DFT results

| crystal | system | method | remark | C self-force constant along the softest principal axis [eV/Å²] | on-site force constant of C along the intermediate principal axis [eV/Å²] | largest eigenvalue of the on-site force-constant matrix of C [eV/Å²] |
|---|---|---|---|---|---|---|
| indium(III) nitride | In-site C (CIn), charge state +1, C relaxed off-center | PBEsol | from a small supercell, whose images affect the defect strongly; the host's gap nearly or wholly closes in this functional | 17.5 | 32.8 | 34.9 |